DFT results

## AlMnCrW (F-43m)
DFT-r2SCAN results
saturation magnetisation μ_0M_s: 0.45 T
spin polarization at EF: -98 %

## NiN3O9 (Ima2)
r²SCAN+U results
saturation magnetisation μ_0M_s: 0.057 T
spin polarization at EF: 100 %

## UNa3F7 (Cm)
r²SCAN+U results
saturation magnetisation μ_0M_s: 0.14 T

## CuCo4Hf (F-43m)
DFT-r2SCAN results
saturation magnetisation μ_0M_s: 0.90 T
spin polarization at EF: -56 %

## Zn2CuRh3 (Cmmm)
DFT-r2SCAN results
saturation magnetisation μ_0M_s: 0.082 T
spin polarization at EF: -34 %

## FeY6I10 (P-1)
r²SCAN+rVV10 results
saturation magnetisation μ_0M_s: 0.038 T

## Sr6Al2Sn (Immm)
DFT-r2SCAN results
saturation magnetisation μ_0M_s: 0.015 T
spin polarization at EF: 50 %

## Ca2FePt4Ge3 (P-4m2)
DFT-r2SCAN results
saturation magnetisation μ_0M_s: 0.18 T
spin polarization at EF: -8 %

## FeNiGe (P21/m)
DFT-r2SCAN results
saturation magnetisation μ_0M_s: 0.86 T
spin polarization at EF: -28 %

## Al2RhY6 (P-62m)
DFT-r2SCAN results
saturation magnetisation μ_0M_s: 0.12 T
spin polarization at EF: 36 %

## Ni14WTi (P4/mmm)
DFT-r2SCAN results
saturation magnetisation μ_0M_s: 0.31 T
spin polarization at EF: -84 %

## Al2Cu5Fe (P4/mmm)
DFT-r2SCAN results
saturation magnetisation μ_0M_s: 0.31 T
spin polarization at EF: -15 %